We ran r²SCAN+U on Mg₂CoO₄ (space group No. 91) (remark: without LO-TO splitting) and found that its ω_max(Γ) is 700 cm-1.
We ran PBEsol+U on FeRu(BO₃)₂ (space group No. 148) (remark: without LO-TO splitting) and found that its ω_max(Γ) is 1204 cm-1.